Computed values

Cd2HgBe2Se5 (R3m) | vdW-DF-cx (remark: doubtful: it includes the strain energy of another functional's geometry) | formation enthalpy: -0.45 eV per atom
Ni2As (Immm) | HSE06 (remark: doubtful: it includes the strain energy of another functional's geometry) | formation enthalpy: -0.23 eV per atom
ordered Ta1.5Nb0.5CSe2 (Cm) | HSE06+D3(BJ) | formation enthalpy: -0.95 eV per atom
CsLi2TeBr (I4mm) | r2SCAN | formation enthalpy: -1.54 eV per atom
In4AlN4Sb (R3m) | rev-vdW-DF2 | formation enthalpy: -0.19 eV per atom
Zr2TiTe6 (C2/m) | revTPSS (remark: doubtful: it includes the strain energy of another functional's geometry) | formation enthalpy: -0.86 eV per atom
B2NAs (I-42d) | r2SCAN | formation enthalpy: -0.15 eV per atom
LaIrPoO6 (P312) | HSE06 | formation enthalpy: -1.54 eV per atom
MnFe2Ni (I4/mmm) | MACE-MPA-0 (machine-learned potential) | formation enthalpy: 0.02 eV per atom
SnGe6C (R3m) | PET-OMAD-S (machine-learned potential) | formation enthalpy: 0.24 eV per atom
PbCl3 (Fm-3m) | HSE06 | formation enthalpy: -0.80 eV per atom
V3Cr7W2 (Immm) | PBEsol | formation enthalpy: -0.05 eV per atom
Ag2YBiTe4 (P2/m) | r2SCAN | formation enthalpy: -0.60 eV per atom
Pt2AuIn (P4/mmm) | HSE06 | formation enthalpy: -0.46 eV per atom
TaRh2Ni (P4/mmm) | optB88-vdW | formation enthalpy: -0.52 eV per atom
Cd2HgZn3O6 (P3m1) | TM (remark: doubtful: it includes the strain energy of another functional's geometry) | formation enthalpy: -1.03 eV per atom
PoTe3Cl4 (Cm) | optPBE-vdW | formation enthalpy: -0.51 eV per atom
Cs2Ga2BiAsO (Cm) | SCAN+rVV10 | formation enthalpy: -0.84 eV per atom
Cd7Se6Te (R3m) | MACE-MPA-0 (machine-learned potential) | formation enthalpy: -0.61 eV per atom
Sb2OSe2 (C2/m) | HSE06+D3(BJ) | formation enthalpy: -0.61 eV per atom
CuInC4N4 (P-43m) | r2SCAN | formation enthalpy: 0.35 eV per atom
ordered Ga0.5Al0.5BN2 (Cm) | PBEsol | formation enthalpy: -0.87 eV per atom
Sr2ScSbO6 (Fm-3m) | r2SCAN+D3(BJ) | formation enthalpy: -3.02 eV per atom
Li2MgBr4 (Cmmm) | WC | formation enthalpy: -1.77 eV per atom
AgRb2GaF6 (P-3m1) | PBEsol | formation enthalpy: -2.38 eV per atom
TiNi2Si (P63/mmc) | AM05 | formation enthalpy: -0.75 eV per atom
ordered Ba0.5Sr0.5MgSi0.25Ge0.75 (I4mm) | optB86b-vdW (remark: doubtful: it includes the strain energy of another functional's geometry) | formation enthalpy: -0.56 eV per atom
ordered ZnSe0.5Te0.5 (I-42d) | vdW-DF-cx (remark: doubtful: it includes the strain energy of another functional's geometry) | formation enthalpy: -0.51 eV per atom
Rb2Zn2OSeS (Cm) | r2SCAN | formation enthalpy: -1.32 eV per atom
Sr2CuCoSi2 (P-4m2) | SevenNet-0 (machine-learned potential) | formation enthalpy: -0.32 eV per atom
Cd2LaS3 (P-3m1) | r2SCAN+SOC | formation enthalpy: -1.23 eV per atom
AlGa3P3Sb (P3m1) | PBEsol | formation enthalpy: -0.31 eV per atom